| Crystal | Symmetry | System | Theory | Remark | Result |
|---|---|---|---|---|---|
| Ga3PTe3 | Cm | electron carriers | r2SCAN with spin–orbit coupling | The undoped crystal's own electrons and holes change the coefficient by 10 μV/K or more up to 10¹⁸ per cm³ at 300 K, up to 10¹⁹ at 600 K and up to 10²⁰ at 900 K, and the second set's often at heavier doping and lower temperature too. Those values hang on the gap, and on giving electrons and holes the same relaxation time. r2SCAN usually makes a gap too narrow. HSE06 gives these bands a gap of 0.38 eV | Seebeck coefficient at 900 K (doping 1e+18 per cm³) -90 μV/K; Seebeck coefficient at 900 K (doping 1e+19 per cm³) -107 μV/K; Seebeck coefficient at 900 K (doping 1e+20 per cm³) -166 μV/K; Seebeck coefficient at 900 K (doping 1e+21 per cm³) -79 μV/K |
| AgPS | Pnma | - | HSE06 with spin–orbit coupling | - | undoped Seebeck coefficient with scattering by density of states (600 K) 476 μV/K; undoped Seebeck coefficient with scattering by density of states (900 K) 245 μV/K |